Formula	Space group	Case	Method	Result
niobium(III) nitride	P6̄m2	Cdᵢ diffusion	r2SCAN	Bader charge of Cd (at the transition state) 0.21 e; magnetic moment of Cd (at the transition state) 0.01 μB; relaxation volume (at the transition state) 27.3 Å³; shortest Cd-N distance (at the transition state) 1.96 Å; shortest Cd-Nb distance (at the transition state) 2.38 Å
tantalum(III) nitride	P6̄m2	Cd diffusing by the vacancy mechanism, occupying the Ta lattice site, associated with a missing Ta atom	r2SCAN	Bader charge of Cd (in the lowest state) 0.87 e; magnetic moment of Cd (in the lowest state) 0.05 μB; relaxation volume (in the lowest state) -0.8 Å³; shortest Cd-N distance (in the lowest state) 2.30 Å; shortest Cd-Ta distance (in the lowest state) 2.81 Å
titanium(IV) carbide	Fm3̄m	Cd diffusing by the vacancy mechanism, occupying the Ti lattice site, associated with a missing Ti atom	r2SCAN	Bader charge of Cd (at the transition state) 0.64 e; magnetic moment of Cd (at the transition state) 0 μB; relaxation volume (at the transition state) 9.8 Å³; shortest Cd-C distance (at the transition state) 2.28 Å
tungsten monocarbide	P6̄m2	Cd substituting for W	r2SCAN	Bader charge of Cd 0.68 e; magnetic moment of Cd 0 μB; relaxation volume 4.4 Å³; shortest Cd-C distance 2.35 Å; shortest Cd-W distance 2.81 Å